Computed values

Q: What does r²SCAN give for B4H16NaY (C2221)?
A: The density is 1.20 g/cm³.